Computed values

adsorbate-free Ni (111) facet, Mo atom (in ClMoO2; bonded to 2 O and Cl, and to Ni of the surface) of the adsorbed product of the step MoO2Cl2 → MoO2Cl* + Cl*, coverage 1.20 per nm² by PBEsol ΔSCF on r²SCAN+rVV10 geometries (remark: not checked against measurements; the product may have lower forms; less sure for a transition metal in a compound) => core-level Mo 3d5/2 binding-energy shift (relative to Mo bonded to 2 O and 2 Cl in gaseous MoO2Cl2, after adding the adsorbate-free surface's work function) -4.49 eV